Q: What does r2SCAN meta-GGA give for orthorhombic Lu2O2Te [Pnma]?
A: The ρ is 9.53 g/cm3 and the cohesive energy of the solid is 6.29 eV per atom.

Q: What does HSE06 hybrid DFT give for tetragonal SrLa2Y2Al2SiO12 [I41/acd]?
A: The total magnetic moment per atom is 0.00 μ_B/atom.